DFT results

With DD-PBE0 on HSE06 geometries, we obtain for the Sr<sub>Hf</sub>-W<sub>Hf</sub> associate in HfZrO<sub>4</sub> (space group #7) (polar orthorhombic phase, Hf and Zr in alternate (001) planes, charge +1, spin 1/2, about C1 symmetry, nucleus: W with 7 O at 1.77 to 2.30 Å, part of the defect, 3.77 Å from the atom with the most spin) (remark: transition-metal guests' couplings missed their lab check; this charge is never the stable one; the PAW potential made test molecules' isotropic parts too large; the isotropic part lacks core polarization) an isotropic ¹⁸³W hyperfine coupling a of -0.09 MHz.